| Formula | System | Functional | Remark | Hf 4f7/2 XPS binding energy referred to the vacuum level of the surface before adsorption and calibrated to a single measured peak [eV] |
|---|---|---|---|---|
| a-HfO2 (6.7 OH/nm²) | surface Hf atom (bonded to 6 O, and to N of the adsorbate; 3.1 Å below the adsorbate-free surface's top heavy atom) beside intact adsorbed benzotriazole, coverage 0.84 per nm² | PBEsol ΔSCF on r²SCAN+rVV10 geometries | its lab check passed, but had no case like this; one small patch, and a learned potential made the glass; its calibration, in a metal, may not carry over; less sure for a transition metal in a compound | 20.47 |